First-principles data

DFT-r2SCAN predicts that Ag2MgInS4 in I-4 has an interband ε2 (3 eV) of 0.92 and an interband ε2 (5 eV) of 4.1. DFT-r2SCAN predicts that Y2RuPt in P4/mmm has an interband ε2 (3 eV) of 9.6 and an interband ε2 (5 eV) of 8.9. DFT-r2SCAN predicts that Sc₃TaIr₄ in #139 has an interband ε2 (3 eV) of 13 and an interband ε2 (5 eV) of 16. DFT-r2SCAN predicts that SrAgGa₆ in #123 has an interband ε2 (3 eV) of 19 and an interband ε2 (5 eV) of 4.8. DFT-r2SCAN predicts that La2Pd4Zn3Ga in P-4m2 has an interband ε2 (3 eV) of 8.0 and an interband ε2 (5 eV) of 4.6. DFT-r2SCAN predicts that Ru₅CuGa₆ in #71 has an interband ε2 (3 eV) of 12 and an interband ε2 (5 eV) of 6.8. DFT-r2SCAN predicts that MnNi₂InN in #123 has an interband ε2 (3 eV) of 15 and an interband ε2 (5 eV) of 9.0. DFT-r2SCAN gives ZrPd₇As₂ in #139 an interband ε2 (0.5 eV) of 33, an interband ε2 (0.75 eV) of 20, an interband ε2 (1 eV) of 19, an interband ε2 (1.25 eV) of 15, an interband ε2 (1.5 eV) of 26 and an interband ε2 (2 eV) of 29. DFT-r2SCAN gives Mg₂Rh₂PdZn₅ in #127 an interband ε2 (3 eV) of 9.4 and an interband ε2 (5 eV) of 7.0. DFT-r2SCAN gives YAu₂In₂ in #59 an interband ε2 (0.5 eV) of 47, an interband ε2 (0.75 eV) of 36, an interband ε2 (1 eV) of 32, an interband ε2 (1.25 eV) of 35, an interband ε2 (1.5 eV) of 31 and an interband ε2 (2 eV) of 29. DFT-r2SCAN gives BaAu4Sn12 in Im-3 an interband ε2 (3 eV) of 15 and an interband ε2 (5 eV) of 4.7. DFT-r2SCAN gives Ba2Pt4InGe3 in P-4m2 an interband ε2 (3 eV) of 7.0 and an interband ε2 (5 eV) of 6.8.